Computed values

| compound | symmetry | system | functional | result |
|---|---|---|---|---|
| (110)-oriented Ti3Cu2 surface | I4/mmm | slab thickness = 6.5 Å | PBEsol | electron work function 4.37 eV |
| Ag2SnSe3 | Fdd2 | - | PBEsol | lattice parameter a 8.490 Å; cell length b 25.67 Å; c 11.81 Å |